| crystal | system | functional | remark | ¹⁷O quadrupole coupling constant (C_Q) [MHz] |
|---|---|---|---|---|
| a-In–Ga–Zn–O with cation ratio In:Ga:Zn = 5:1:6 | O atom (bonded to 2 In and 1 Ga; 3.87 Å from the defect) at interstitial H (charge +1; as a hydroxyl; nearest metals Zn at 2.4 Å, Zn at 2.5 Å, In at 2.5 Å, Zn at 2.5 Å and Ga at 2.6 Å) | LAK on r2SCAN geometries | such values missed their lab check; a learned potential made the glass | 4.34 |